DFT results

r2SCAN + T-matrix and Boltzmann transport predicts that a Ca-on-Si substitution in zinc-blende carborundum (RTA at 300 K, q = +1, S = 3/2, n_def = 1×10²⁰ cm⁻³, without phonon–carrier scattering) (remark: this method missed its lab check on dopants that give free carriers; the defect's scattering is probably a little low; leaves out scattering by the defect's spin or reorientation; may not be converged in the phonon mesh) has a 50% accumulation frequency of the lattice thermal conductivity of 5.4 THz and a mean free path below which phonons carry 50% of the heat of 190 nm.